{"formula": "tetragonal Ca4BiS2Cl", "sg": "I4/mmm", "xc": "HSE06 hybrid DFT", "computed band gap [eV]": 1.95}
{"formula": "tetragonal InCuFe2Te4", "sg": "I-42m", "xc": "MACE-MPA-0 (machine-learned potential)", "average volume per atom [Å^3/atom]": 29.7}